Computed values

PET-OMat-S (machine-learned potential) run on BaCa₂PbTe₄ (P4/mmm) finished: energy of mixing ΔE_mix (reference states: BaCaTe₂ and PbCaTe₂, both in space group P4/mmm) = 17.86 meV per atom
GGA-PBEsol run on Ga₂Mn₂NiPd₉ (Cm), close pair (remark: doubtful) finished: cell spin magnetic moment = 16.48 μ_B, binding energy E_b of the defect pair (negative for attraction) = 0.031 eV